## Cs2AgBiI6 [Fm-3m]
DFT (PBE) results
E_f: -0.87 eV/atom

## LiMnSnO4 [Imma]
r2SCAN+U results
E_f: -2.05 eV/atom

## MnPtGe [P63/mmc]
r2SCAN meta-GGA results
E_f: -0.44 eV/atom

## Sc2Ni2SnTe [P-4m2]
DFT (PBE) results
E_f: -0.76 eV/atom

## RbCoO2 [P2_12_12_1]
r2SCAN+U results
E_f: -1.40 eV/atom

## ScPtGe [P-6m2], non-spin-polarized
r2SCAN meta-GGA results
E_f: -1.10 eV/atom

## P4S3Br2 [Cm]
r2SCAN+D4 results
E_f: -0.20 eV/atom

## Lu2BiZrO4 [P4/mmm]
r2SCAN meta-GGA results
E_f: -3.15 eV/atom

## perovskite CaMoO3
DFT (PBE) results
E_f: -2.35 eV/atom
experimental value: formation enthalpy -296 kcal/mol, or -2.57 eV/atom (298 K)

## Pt2CoGa [I4/mmm]
r2SCAN meta-GGA results
E_f: -0.44 eV/atom

## Gd2Au2Sn [P4_2/mnm]
r2SCAN meta-GGA results
E_f: -0.86 eV/atom

## V4SnTe [I4mm]
r2SCAN meta-GGA results
E_f: -0.17 eV/atom

## quadruple perovskite Cu3CdFe4O12
r2SCAN meta-GGA results
E_f: -1.21 eV/atom

## In4PbBi4 [P3m1]
r2SCAN meta-GGA results
E_f: -0.05 eV/atom

## Li2AgSb [F-43m]
r2SCAN meta-GGA results
E_f: -0.51 eV/atom

## Hf3NiCu2Ga3 [P-62m]
r2SCAN meta-GGA results
E_f: -0.53 eV/atom